{"compound": "CoGaF₆", "space_group": "R3̄", "method": "DFT-PBEsol", "remark": "without LO-TO splitting", "ω_max(Γ) [cm^-1]": 614}
{"compound": "ordered Mg₀.₅Zn₀.₅KHF₂", "space_group": "I4/mmm", "method": "hybrid DFT (HSE06)", "remark": "doubtful: the cell and its end members may not have kept one structure", "MgK₂ZnF₆–MgK₂ZnH₆ mixing energy (Fm3̄m endmembers as reference) [meV atom⁻¹]": -32.90}
{"compound": "ordered In₀.₅Al₀.₅Te", "space_group": "C2/m", "method": "DFT-PBEsol", "formation enthalpy [eV atom⁻¹]": -0.24}
{"compound": "SrTl₂P₂", "space_group": "C2/m", "method": "DFT (r2SCAN)", "theoretical density [g/cc]": 6.643, "average nearest-neighbor distance ⟨dNN⟩ [Å]": 2.788, "mean nearest-neighbour (NN) distance of thallium for a coordination number of 4 [Å]": 2.746}